| Crystal | System | Method | Surface energy γ [J m⁻²] |
|---|---|---|---|
| zinc-blende CuCl(110) | thickness t = 5.6 Å | DFT (r2SCAN) | 0.0 |